First-principles data

MoO2Br2 adsorbed on Mo(321) already carrying 5.4 Al adatoms per square nanometre, supercell area of 1.11 nm²
functional: optB88-vdW//rev-vdW-DF2
remark: the same calculation in rev-vdW-DF2 missed its lab check on clean surfaces; it may split as it lands
binding energy to the surface (negative if bound): -5.54 eV